First-principles data

DD-PBE0 on HSE06 geometries predicts that Co on Si's site in diamond cubic Si (Fd-3m) (charge 0, spin 1/2, about C3v symmetry, nucleus: Si with 4 Si at 2.35 to 2.36 Å, 5.91 Å from the atom with the most spin, mean of 3 alike) (remark: not fully relaxed; may be spin-contaminated; the isotropic part lacks core polarization) has an A_iso(²⁹Si) of -15.0 MHz and an anisotropic part b of the silicon-29 hyperfine interaction (where A∥ = a + 2b) of -2.43 MHz.